[PET-MAD-S 1.6 (machine-learned potential)] nevskite (bismuth monoselenide), neutral vacant Bi site (site 2 of 3), bismuth-rich, 36 atoms/cell (remark: doubtful: it includes the strain energy of another functional's geometry): E_f = 1.46 eV
[PBEsol] Na2MnCl4 [Pbam], neutral Na vacancy, 28-atom cell, from the pure elements: E_f = 2.99 eV
[PBEsol] GeSi2O6 [C2], neutral vacant Si site, 36-atom cell, chemical potentials of the pure elements (remark: doubtful): E_f = 15.55 eV
[PBEsol] β-potassium carbonate [C2/c], neutral vacant C site, 36-atom cell, chemical potentials of the pure elements: E_f = 6.71 eV
[r2SCAN] half-Heusler SnPtTi, neutral vacant Sn site, 24-atom cell, chemical potentials of the pure elements: E_f = 4.41 eV
[PBEsol] TiSiN2O [Cc], neutral vacant N site (next to 2 Si and 1 Ti), 30-atom cell, chemical potentials of the pure elements: E_f = 4.35 eV
[PET-OMAD-S (machine-learned potential)] Sn4Ge2Se3Te3 [P3m1], neutral vacant Sn site (site 2 of 4), 36-atom cell, chemical potentials of the pure elements: E_f = 0.57 eV
[PBEsol] NbTaTiC3 [P3m1], neutral vacant Nb site, 24-atom cell, chemical potentials of the pure elements: E_f = 5.93 eV
[revPBE+SOC] Hf2SSe2Te [P3m1], neutral vacant Se site (site 1 of 2), 24-atom cell, chemical potentials of the pure elements (remark: doubtful: it includes the strain energy of another functional's geometry): E_f = 3.32 eV
[PET-OMat-S (machine-learned potential)] NiVSi [F-43m], neutral Ni-on-Si antisite defect, 24-atom cell, chemical potentials of the pure elements: E_f = 0.97 eV
[MACE-MPA-0 (machine-learned potential)] Ge2Sn [P3m1], neutral Ge-on-Sn antisite defect (site 3 of 4), tin-rich, 36 atoms/cell: E_f = -0.26 eV
[WC] SnGe2SeTe2 [P3m1], neutral vacant Sn site, 24-atom cell, chemical potentials of the pure elements (remark: doubtful: it includes the strain energy of another functional's geometry): E_f = 1.04 eV